Calculated properties

AM05 predicts that the Pt(Ti) defect in ramsdellite TiO₂ (Pnma) (1 in every 8 substituted) (remark: doubtful: it includes the strain energy of another functional's geometry) has an energy of substitution of 7.78 eV.
MACE-MPA-0+D3(BJ) (machine-learned potential) gives the La(Zr) defect (next to 6 S) in Hf₃Zr₂S₆Se₄ (P3m1) (1 in every 6 substituted) an energy of substitution of 0.38 eV.